Computed values

Task: estimate the r2SCAN on HSE06 geometries result for an yttrium–tantalum defect pair (Y_Hf–Ta_Hf) in monoclinic HfO2 (charge +1, spin 1/2, about C1 symmetry, nucleus: Hf with 7 O at 2.06 to 2.18 Å, 2.15 Å from the atom with the most spin) (remark: the isotropic part lacks core polarization).
Answer: isotropic ¹⁷⁷Hf hyperfine coupling a -16.8 MHz and axial ¹⁷⁷Hf hyperfine coupling b (A∥ = a + 2b) 0.60 MHz